Calculated properties

LAK on r2SCAN geometries run on reduced-density amorphous InGaZnO4 (ρ = 5.53 g cm⁻³), O atom (bonded to 2 Ga and 1 Zn; 2.66 Å from the defect) at interstitial H (charge -1; as H on metal; nearest metals Ga at 1.7 Å, Zn at 1.8 Å, Zn at 2.1 Å, Zn at 3.3 Å and Ga at 3.7 Å) (remark: such values missed their lab check; a learned potential made the glass; usually not the lowest form at this charge; includes a lasting rearrangement of the glass) finished: ¹⁷O C_Q = 5.46 MHz
HSE06 on r2SCAN geometries run on amorphous phase of In-Ga-Zn-O with 1:3:6 cation stoichiometry, O atom (neighbours Ga at 1.81 Å (which has 4 O), Zn at 1.88 Å (4 O), Zn at 1.91 Å (4 O); 2.96 Å from the defect) at an O vacancy (charge +2; the missing O was bonded to 1 Ga and 3 Zn; nearest metals Zn at 2.0 Å, Zn at 2.5 Å, Zn at 2.7 Å, Ga at 2.8 Å and Ga at 3.1 Å) (remark: such values missed their lab check; a learned potential made the glass; includes a lasting rearrangement of the glass; the sign means little, as η is near 1) finished: ¹⁷O C_Q = 4.47 MHz, electric field gradient asymmetry parameter = 0.92
LAK on r2SCAN geometries run on amorphous phase of In-Ga-Zn-O with 5:1:3 cation stoichiometry, O atom (bonded to 1 In, 1 Ga and 2 Zn; 3.41 Å from the defect) at an O vacancy (charge 0; the missing O was bonded to 3 In and 1 Ga; nearest metals In at 2.0 Å, In at 2.1 Å, In at 2.3 Å, Ga at 2.6 Å and In at 3.5 Å) (remark: such values missed their lab check; a learned potential made the glass; it may ionize in a larger cell) finished: ¹⁷O C_Q = 3.22 MHz